| Formula | Symmetry | Method | Remark | Mixing enthalpy with respect to Fm$\bar{3}$m Ba$_2$CaRuO$_6$ and Fm$\bar{3}$m Sr$_2$CaRuO$_6$ [meV/atom] |
|---|---|---|---|---|
| BaSrCaRuO6 | F-43m | HSEsol | not the ground state; doubtful: the cell and its end members may not have kept one structure | 3.052 |